1. NiCaO₃ in P1̄: r2SCAN+U ΔEf -1.81 eV/atom
2. Cu3Au-type Ir₃Ta: DFT-PBE ΔEf -0.69 eV/atom